DFT results

Q: What does RPBE give for W at the coincidence interface of Rh(111) with Ta-terminated WC-type TaN(0001) (one solute atom per 1.00 nm², matched at 16:13 surface cells, rotated by 13.9°, TaN strained by 1.5% and 1.5%) (remark: not checked against measurements; an idealized interface, with no sites tried inside the TaN)?
A: The segregation energy from a substitutional site in bulk Rh (negative if bound) (most stable site) is 0.19 eV.

Task: estimate the r2SCAN result for In at the fcc Rh Σ5 (210)[001] symmetric tilt GB (Rh substitutional site, 1.1 Å off the boundary plane, 1 solute/0.81 nm²) (remark: this method missed its lab check).
Answer: segregation energy from a substitutional site in bulk Rh (negative if bound) -0.25 eV

Task: estimate the r2SCAN+rVV10 result for P at the coincidence interface of Rh(111) with two sheets of graphene (substituting on the most open Rh site, one solute atom per 0.81 nm², matched at 13:16 surface cells, rotated by 13.9°, graphene strained by -1.6% and -1.6%) (remark: not checked against measurements; an idealized interface, with no sites tried inside the graphene).
Answer: segregation energy from a substitutional site in bulk Rh (negative if bound) -1.29 eV

Task: estimate the r2SCAN result for P dopant at the coincident-lattice interphase boundary between Rh(111) and body-centred cubic Ta(110) (solute on the most compressed Rh site, 1 solute per 0.75 nm², 6:5 surface-cell match, 19.5° rotation, Ta strained -0.4% and -2.4%) (remark: not checked against measurements; an idealized interface, with no sites tried inside the Ta).
Answer: segregation energy from a substitutional site in bulk Rh (negative if bound) -0.22 eV

Q: What does RPBE give for ruthenium at the coincidence-lattice interface between the (111) face of Rh and the (001) face of TiN (areal solute density 1/1.00 nm⁻², commensurate 16:11 surface cells, θ = 4.3°, ε(TiN) = 2.4%, -0.8%) (remark: not checked against measurements; an idealized interface, with no sites tried inside the TiN)?
A: The segregation energy from a substitutional site in bulk Rh (negative if bound) (most stable site) is 0.01 eV.

Task: estimate the PBEsol result for Zr segregant at the coincidence interface between Rh(111) and β-Si3N4(0001) (areal solute density 1/1.56 nm⁻², commensurate 25:3 surface cells, θ = 30°, ε(Si3N4) = 2%, 2%) (remark: not checked against measurements; an idealized interface, with no sites tried inside the Si3N4).
Answer: segregation energy from a substitutional site in bulk Rh (negative if bound) (most stable site) -1.30 eV